DFT results

Compound; Symmetry; Functional; Result
TiGeF6; Fm-3m; HSE06; "calculated least direct gap 4.06 eV; calculated band gap with spin-orbit coupling 4.05 eV"
calcium cobalt scandium oxide Ca3CoScO6; R-3c; GW (G₀W₀@r²SCAN); "calculated least direct gap 3.73 eV; quasiparticle weight at valence top 0.71; quasiparticle weight at conduction bottom 0.71"
bismuth scandium chloride BiScCl6; C2; HSE06; "calculated least direct gap 4.94 eV; calculated band gap with spin-orbit coupling 3.79 eV; calculated least direct gap with spin-orbit coupling 3.87 eV"
indium molybdenum oxide InMoO4; C2/c; HSE06; calculated least direct gap 1.95 eV
cubic perovskite strontium zirconate; -; r2SCAN; calculated least direct gap 4.22 eV
Ba3Sb4Se9; P21/c; HSE06; "calculated least direct gap 1.51 eV; calculated band gap with spin-orbit coupling 1.35 eV; calculated least direct gap with spin-orbit coupling 1.43 eV"
silver tungsten sulfide; P-42m; HSE06; "calculated least direct gap 2.08 eV; calculated band gap with spin-orbit coupling 1.84 eV; calculated least direct gap with spin-orbit coupling 2.06 eV"
rock salt barium telluride; Fm-3m; HSE06; "calculated least direct gap 2.71 eV; calculated band gap with spin-orbit coupling 2.01 eV; calculated least direct gap with spin-orbit coupling 2.41 eV"
sodium gold hydride NaAuH2; R-3m; HSE06; "calculated least direct gap 2.75 eV; calculated band gap with spin-orbit coupling 2.48 eV; calculated least direct gap with spin-orbit coupling 2.57 eV"
calcium aluminum telluride CaAl2Te4; P4/nbm; GW (G₀W₀@r²SCAN); "calculated least direct gap 2.59 eV; quasiparticle weight at valence top 0.78; quasiparticle weight at conduction bottom 0.79; calculated band gap with spin-orbit coupling 2.39 eV; calculated least direct gap with spin-orbit coupling 2.39 eV"
Ruddlesden–Popper In2La2BaO7; -; HSE06; "calculated least direct gap 4.09 eV; calculated band gap with spin-orbit coupling 4.09 eV"
sodium thallium cobalt bromide Na3Tl3CoBr8; R-3m; HSE06; "calculated least direct gap 3.16 eV; calculated band gap with spin-orbit coupling 3.11 eV"
FeCaP4O12; C2/c; HSE06; calculated least direct gap 4.46 eV
yttrium manganese oxide Y3MnO7; C222_1; HSE06; calculated least direct gap 1.64 eV
sodium uranium oxide Na6UO6; R-3; HSE06; "calculated least direct gap 4.25 eV; calculated band gap with spin-orbit coupling 3.90 eV; calculated least direct gap with spin-orbit coupling 3.91 eV"
Ca2MgSbAs; Cmc21; HSE06; "calculated least direct gap 1.78 eV; calculated band gap with spin-orbit coupling 1.50 eV; calculated least direct gap with spin-orbit coupling 1.65 eV"
mercury neptunium sulfide HgNpS2; P-3m1; HSE06; calculated least direct gap 1.31 eV
Ba3ZrP3; Cmce; HSE06; "calculated least direct gap 0.33 eV; calculated band gap with spin-orbit coupling 0.27 eV; calculated least direct gap with spin-orbit coupling 0.33 eV"
lithium zinc bromide Li6ZnBr8; Fm-3m; HSE06; "calculated least direct gap 4.68 eV; calculated band gap with spin-orbit coupling 4.60 eV"
BaSnAs2; I4/mcm; HSE06; "calculated least direct gap 1.26 eV; calculated band gap with spin-orbit coupling 0.13 eV; calculated least direct gap with spin-orbit coupling 1.24 eV"
Rb2Zn(SO4)2·6H2O; P21/c; HSE06; "calculated least direct gap 6.85 eV; calculated band gap with spin-orbit coupling 6.84 eV"
silver rhodium fluoride Ag3RhF6; C2/m; HSE06; "calculated least direct gap 2.68 eV; calculated band gap with spin-orbit coupling 2.65 eV"
sodium silver lead fluoride Na2AgPbF8; Cmmm; HSE06; "calculated least direct gap 3.05 eV; calculated band gap with spin-orbit coupling 3.00 eV"
Fe3Sb2O4Br4; Cmce; HSE06; "calculated least direct gap 2.79 eV; calculated band gap with spin-orbit coupling 2.75 eV"